| Compound | Space group | Case | Method | Absorption coefficient at 589 nm [per μm] | Limiting solar efficiency of a film 500 nm thick [%] | Electronic permittivity by independent particles |
|---|---|---|---|---|---|---|
| Zn4Sn2SeS3Cl8 | #13 | gap: HSE06, wavelength: 589, thickness: 500 | r²SCAN with independent particles and HSE06's gap | 0.00 | 7.1 | 3.88 |